Calculated properties

LDA predicts that TiSnS4 (P-3m1) (+1.6% biaxial strain in the (0001) plane, other dimensions held) has a lowest optical phonon at the zone centre (negative if imaginary) of 32.22 cm⁻¹.
EAM (force field) predicts that MoTa (Cmmm, #65) ([100]–[010] shear strain: +1.2%) has a lowest optical phonon at the zone centre (negative if imaginary) of 120.8 cm⁻¹.